{"compound": "an isolated pair of neutral Ca and Ir atoms", "system": "lowest electronic state found, the interaction energy over the bare nuclei's repulsion", "method": "scalar-relativistic r²SCAN", "remark": "not checked against measurements; lacks spin-orbit coupling, which matters here", "φ(r = 1.6 Å)": 0.000247, "φ(r = 1.8 Å)": -8.53e-05, "φ(r = 2 Å)": -0.000226}
{"compound": "single Ag atom on freestanding monolayer h-BN with a tetravacancy (one B and its three nearest neighbours missing)", "system": "where it lands, in a periodic sheet of 68 atoms", "method": "HSE06+rVV10 on r²SCAN+rVV10 geometries", "highest occupied level relative to vacuum on the atom side [eV]": -3.64, "LUMO energy relative to the vacuum level on the atom's side [eV]": -2.46}
{"compound": "amorphous Si3N4 surface terminated with 4.3 NH2 and 4.3 NH per nm²", "system": "etch step (*N)3SiF + HF(g) → (*N)2SiF2 + *NH (HF breaking the Si-N back bond), at the Si that starts bonded to F at 1.61, N at 1.74, N at 1.74 and N at 1.75 Å, whose 1.75 Å bond breaks, 1.16 nm² cell", "method": "RPBE//r²SCAN+rVV10", "remark": "r2SCAN+rVV10 missed its lab check on barriers; its edge-sharing tetrahedra may be unusually reactive; one patch of a glass that a learned potential made; one site of one small amorphous model; the surface is metastable, as it has a lower form", "intrinsic activation barrier (referenced to the adsorbed reactants) [eV]": 1.87, "E(TS) − E(separated reactants) [eV]": 1.60, "activation energy of the reverse reaction [eV]": 0.68}
{"compound": "clean Cu(100) slab", "system": "etch step HCl(g) → Cl (on 4 Cu) + H (on 2 Cu) (HCl breaking its H-Cl bond), 1.01 nm² cell", "method": "rev-vdW-DF2//r²SCAN+rVV10", "remark": "not checked against measurements", "adsorption energy E_ads prior to reaction, with negative values for exothermic adsorption [eV]": -0.19, "reaction energy from the separated reactants to the product [eV]": -1.35}
{"compound": "bare AlN(10-10)", "system": "surface Al atom (bonded to 3 N, and to C of the adsorbate; 0.1 Å above the adsorbate-free surface's top heavy atom; one of 2 alike) beside reacted InMe3 (split into CH3In (on N) and 2 × CH3 (on Al)), coverage 1.08 per nm²", "method": "r²SCAN on r²SCAN+rVV10 geometries", "remark": "other products may be lower", "ground-state Bader charge of Al [e]": 2.38, "q_Bader(Al) with the core hole (hole charge included) [e]": 2.58, "highest minus lowest initial-state Al 2p3/2 core-level shift (CLS) among like atoms [eV]": 0.12}
{"compound": "amorphous InGaZnO4", "system": "O atom (bonded to 1 In, 1 Ga and 1 Zn; 3.73 Å from the defect) at interstitial H (charge +1; as a hydroxyl; nearest metals Ga at 2.4 Å, Zn at 2.5 Å, Zn at 2.7 Å, Zn at 2.8 Å and Ga at 2.9 Å)", "method": "r2SCAN", "remark": "such values missed their lab check; a learned potential made the glass; includes a lasting rearrangement of the glass", "oxygen-17 quadrupolar coupling C_Q [MHz]": 5.63, "η (EFG)": 0.62}
{"compound": "N on O's site in amorphous In-Ga-Zn oxide (In:Ga:Zn = 2:1:3)", "system": "at an O site originally bonded to Ga at 1.89 Å, In at 2.09 Å, In at 2.19 Å", "method": "HISS", "remark": "a learned potential made the glass; not checked against measurements, and a related check on crystals missed; a single hole may be bound too weakly; one site in one model; may include the glass's own relaxation", "(+/0) donor level below the conduction band [eV]": 0.86, "(0/-) acceptor level below the conduction band [eV]": 0.41, "(+/0) donor level above the valence band [eV]": 2.14, "(0/-) acceptor level above the valence band [eV]": 2.59}
{"compound": "the gas-phase reaction TaHI4 → TaI3 + HI", "method": "PBE0-D3(BJ)", "remark": "not checked against measurements", "reaction enthalpy ΔH_r at T = 298 K [kJ mol⁻¹]": 239.6, "ΔS(298 K, 1 bar) for the reaction [J/(mol K)]": 173}
{"compound": "the gas-phase reaction WCl5(NHMe2) → WCl5 + HNMe2", "method": "a collision-limit estimate on PBE0-D3(BJ)", "remark": "not checked against measurements; spin-orbit coupling is treated only roughly", "upper limit of log10 k∞ (k∞ in s⁻¹) at 200 °C": 5.0, "upper limit of log10 k∞ (k∞ in s⁻¹) at 300 °C": 7.3, "upper limit of log10 k∞ (k∞ in s⁻¹) at 400 °C": 8.9}
{"compound": "bare a-Al2O3 surface", "system": "surface Al atom (bonded to 3 O, and to S of the adsorbate; 0.2 Å below the adsorbate-free surface's top heavy atom) beside intact adsorbed H2S, coverage 0.90 per nm²", "method": "PBEsol ΔSCF on r²SCAN+rVV10 geometries", "remark": "its lab check passed, but had no case like this; one small patch, and a learned potential made the glass; at best metastable, as a reacted form is lower", "Al 2p3/2 binding energy shift relative to the substrate peak [eV]": -0.48}
{"compound": "gas-phase reaction SbH3 + NH3 → SbH2(NH2) + H2", "method": "ωB97M-V//PBE0-D3(BJ)", "remark": "not checked against measurements; the barrier from the reactants' complex may be much higher", "enthalpy of activation at 298 K (one step, relative to separated reactants) [kJ mol⁻¹]": 186.1, "Δ‡G (one step, 298 K, 1 bar, from separated reactants) [kJ mol⁻¹]": 226, "Δ‡G (one step, 500 K, 1 bar, from separated reactants) [kJ mol⁻¹]": 252, "Δ‡G (one step, 700 K, 1 bar, from separated reactants) [kJ mol⁻¹]": 278}
{"compound": "amorphous In-Zn oxide (In:Zn = 1:2)", "system": "O atom (bonded to 2 In and 2 Zn at 1.94 to 2.20 Å), defect-free, quenched sample 2", "method": "r2SCAN", "remark": "such values missed their lab check; a learned potential made the glass; the sign means little, as η is near 1", "oxygen-17 quadrupolar coupling C_Q [MHz]": -1.31, "η (EFG)": 0.96}
{"compound": "N on O's site in amorphous In-Ga-Zn oxide (In:Ga:Zn = 10:1:1)", "system": "at an O site originally bonded to In at 2.11 Å, In at 2.18 Å, In at 2.20 Å, In at 2.44 Å", "method": "r2SCAN", "remark": "a learned potential made the glass; not checked against measurements, and a related check on crystals missed; a single hole may be bound too weakly; one site in one model", "effective electron–electron correlation energy U [eV]": -0.44}
{"compound": "post-reaction complex for the gas-phase ligand metathesis WF6 + AlH3 → WHF5 + AlH2F", "system": "singlet", "method": "PBE0-D3(BJ)//ωB97X-D3(BJ)", "remark": "not checked against measurements", "relative enthalpy ΔH at 298 K (isolated reactants taken as zero) [kJ mol⁻¹]": -176.2}
{"compound": "single Mo adatom on one layer of pseudomorphic Ti on Ta(110)", "method": "transition-state theory on PBEsol", "remark": "not checked against measurements; the program warned about an electronic state; the added element's arrangement is assumed", "hop frequency per pathway in the easiest direction at 25 °C [s⁻¹]": 1500, "hop frequency per pathway in the easiest direction at 100 °C [s⁻¹]": 120000, "hop frequency per pathway in the easiest direction at 250 °C [s⁻¹]": 1.9e+07, "hop frequency per pathway in the easiest direction at 400 °C [s⁻¹]": 3.1e+08}
{"compound": "unsupported w-ZnO(10-10) film (P6_3mc, 6 cation layers)", "system": "2×1 cell, with 1 NH3 taken up on each face per 34 Å² cell", "method": "r²SCAN+rVV10", "remark": "not checked against measurements", "surface stress f along the 6.46 Å cell axis (f > 0 for tension) [N/m]": -0.58, "surface stress τ transverse to the 6.46 Å unit-cell edge (τ > 0 tensile) [N/m]": -0.37, "magnitude of the surface shear stress along the 6.46 Å cell edge [N/m]": 0.00}